DFT results

CaRu<sub>2</sub>SiAs (I4mm) by r²SCAN => average Bader volume of Ca 13.1 Å3, average Bader volume of Ru 19.6 Å3, average Bader volume of Si 14.3 Å3, average Bader volume of As 19.9 Å3
U<sub>4</sub>Tc<sub>7</sub>Ge<sub>6</sub> (Im-3m) by r²SCAN => net magnetization 0.16 μ_B/atom
Ca2SnBi4 (I4/mmm) by r2SCAN+rVV10 => number of 6p electrons per bismuth atom in filled states 3.6, normalized first moment of the occupied Bi 6p projected density of states about E<sub>F</sub> -2.50 eV
SrPb<sub>2</sub>Br<sub>6</sub> (R-3m) by r2SCAN+SOC => SOC-induced valence-band spin splitting 0.00 meV, spin-splitting parameter α of the valence band 0.00 eV Å, magnitude of the conduction-band spin splitting 0.00 meV, linear spin-splitting coefficient of the conduction band 0.00 eV Å